DFT results

orthorhombic ordered CuIn$_{0.5}$Ga$_{0.5}$O$_{2}$ (space group No. 44), point defect S$_{\mathrm{O}}$ (site 4 of 4), 1 in 16
functional: HSE
calculated max. energy gap near E$_{F}$: 1.888 eV
calculated E$_{gap}$ (HOMO-LUMO): 1.888 eV

monoclinic ordered In$_{0.375}$Al$_{0.625}$N (space group No. 8), neutral point defect V$_{\mathrm{N}}$ (site 5 of 8), 48-atom cell
functional: HSE
calculated max. energy gap near E$_{F}$: 2.632 eV
calculated E$_{gap}$ (HOMO-LUMO): 0.000 eV

monoclinic Al1 N6 Sc4 Y1 (space group No. 8)
functional: r²SCAN0
calculated max. energy gap near E$_{F}$: 2.229 eV
calculated E$_{gap}$ (HOMO-LUMO): 2.229 eV

W2OF8 (space group C2/m)
functional: HSE
calculated max. energy gap near E$_{F}$: 5.072 eV
calculated E$_{gap}$ (HOMO-LUMO): 1.066 eV